Zr4C3N (Pm-3m), neutral carbon vacancy, 32-site supercell by PBE -> density of states within about 0.4 eV of the Fermi level 0.235 states/eV per atom
MgCdZn2SeTe3 (Pm) by LDA (remark: doubtful: it includes the strain energy of another functional's geometry) -> formation energy -0.51 eV/atom
ZnCd2Se2Te (P3m1), neutral selenium vacancy (next to 3 Cd and 1 Zn), 24-atom supercell, elemental reference states by r²SCAN (remark: doubtful) -> formation energy 3.22 eV
stishovite (silica), bismuth incorporated on the silicon sublattice, on 1 of 8 sublattice sites by SevenNet-l3i5 (machine-learned potential) -> substitution energy 8.59 eV
WTiC2 (R-3m), (10-10) face, 3.5 Å thin film by LDA -> mean distance to the nearest neighbour 2.023 Å, distance between the film's outermost nuclei 2.466 Å, shortest distance between two atoms 1.980 Å
Ga6AlIn5As3Sb9 (Cm) by r²SCAN -> volume 29.8 Å³/atom
ordered MnSb0.25As0.75 (P-6m2) by PW91 -> density of states within about 0.4 eV of the Fermi level 0.705 states/eV per atom, spin polarisation near the Fermi level -16.52 %, largest spin moment on one atom 2.967 μB
monoclinic hafnia (P2_1/c), (001) face, 13.2 Å thin film by PBEsol -> electron affinity 3.39 eV [expt.: HfO2 (phase not stated): electron affinity = 2.7 eV]
Hf4ZrSe10 (C2/m) by r²SCAN+D3(BJ) -> calculated band gap 0.75 eV
tantala (Cmmm), (010) face, 13.0 Å thin film by PBEsol -> mean distance to the nearest neighbour 1.929 Å, distance between the film's outermost nuclei 11.01 Å, shortest distance between two atoms 1.880 Å
NiAs-type CrSb (P63/mmc), (10-10) surface, 10.4 Å film by PBEsol -> magnetic moment 1.49 μB/atom
SnSi2Ge3 (P3m1), neutral tin antisite on the germanium site (site 2 of 6), 48-atom supercell, elemental reference states by PET-OMat-S (machine-learned potential) -> formation energy 0.23 eV
ordered Si0.5Ge0.5C7 (Imm2) by PBEsol -> hole mass (harmonic mean over directions) 0.536 m_e
Ba2TiNbO6 (P4/mmm) by r²SCAN -> density of states within about 0.4 eV of the Fermi level 0.217 states/eV per atom
TiNb3Co8 (P-4m2), neutral Co vacancy (site 1 of 2), 24-atom cell by PBEsol (remark: doubtful) -> net spin moment of the cell 0.453 μB, largest spin moment on one atom 0.074 μB
ScBiSb2Te6 (Pm) by PBE+D3(BJ) (remark: doubtful) -> electron effective mass 0.26 m_e
delafossite EuCuO2, (11-20) face, 3.7 Å thin film by PBE (remark: doubtful) -> density of states within about 0.2 eV of the Fermi level 0.905 states/eV per atom, spin polarisation near the Fermi level 100 %
ordered CaCl1.5Br0.5 (P-6m2), (11-20) face, 7.1 Å thin film by r²SCAN -> electron affinity 1.76 eV
Bi2InSbS6 (Cm) by r²SCAN+D3(BJ) -> volume 24.7 Å³/atom
HfZrSn2S8 (Pm), free-standing 2D crystal, 1-layer slab by r²SCAN+D3(BJ) -> cleavage energy 0.30 J/m2
ordered Sc0.6In0.4N (C2/m), neutral indium vacancy, 30-site supercell by PW91 (remark: doubtful: the moment doesn't fit the electron count, so bands are partly filled on this k-mesh) -> net spin moment of the cell 2.119 μB, largest spin moment on one atom 0.249 μB
In3Al2As5 (R3m), neutral In-on-Al antisite (site 1 of 2), 40-atom cell, from the pure elements by MACE-MPA-0+D3(BJ) (machine-learned potential) -> formation energy 0.34 eV
AgCuSn (I4/mmm), gold incorporated on the copper sublattice, x_Au = 10% by PBE -> density of states within about 0.4 eV of the Fermi level 0.342 states/eV per atom
Ga7P4Sb3 (R3) by PET-OMAD-S (machine-learned potential) -> elastic constant C44 32.89 GPa, highest zone-centre vibration of the computed cell 352.2 cm⁻¹, Poisson's ratio (Hill average) 0.257, Vickers hardness (empirical estimate) 5.616 GPa, longitudinal speed of sound in a polycrystal 4.777 km/s, transverse speed of sound in a polycrystal 2.731 km/s
Cs2SiAsP (Ima2), neutral phosphorus antisite on the silicon site, 30-site supercell by PBE+D3(BJ) -> net spin moment of the cell 0.974 μB, largest spin moment on one atom 0.085 μB
Co4HfZrSi4 (Cmmm), germanium incorporated on the silicon sublattice (site 1 of 2), x_Ge = 25% by LDA -> density of states within about 0.4 eV of the Fermi level 0.633 states/eV per atom
2H-WSSe, free-standing 2D crystal, 1-layer slab by LDA -> formation energy -0.76 eV/atom
CuNi2I6 (C2/m), free-standing 2D crystal, 2L by HSEsol (remark: not the ground state) -> calculated band gap 0.00 eV
SrAs2O6 (P-31m), germanium incorporated on the arsenic sublattice, on 1 of 6 sublattice sites by PBEsol -> lattice constant a 4.918 Å, lattice constant c 5.433 Å, mean distance from the doped site to its 6 nearest neighbours 1.906 Å, change in volume per atom 0.573 %
carbon (Fd-3m) by r²SCAN -> lattice constant a 3.557 Å [expt.: a = 3.57 Å (diamond, natural diamond)]
Sr2Sb2BiP (Imma) by MACE-MPA-0 (machine-learned potential) -> highest zone-centre vibration of the computed cell 324.9 cm⁻¹
TiMo3C3N (P3m1) by MACE-MPA-0 (machine-learned potential) -> formation energy -0.18 eV/atom